BaSbAsO6 (P312), (11-20) surface, 7.7 Å film / MACE-MPA-0 (machine-learned potential) / surface energy: 0.77 J/m²
Ta8Cr(110) (I4/mmm, no. 139), 13.8 Å slab / DFT (r2SCAN) / density of states within about 0.2 eV of the Fermi level: 1.240 states/eV per atom